An In atom (bonded to 5 O at 2.05 to 2.27 Å) in a-InGaZnO$_{4}$ (low density, 4.75 g/cc) (melt-quench model no. 3, without defects) was studied in r2SCAN with semicore states (remark: such values missed their lab check, which had only other elements; a learned potential made the glass), where its quadrupole coupling C_Q of ¹¹⁵In equals -184 MHz.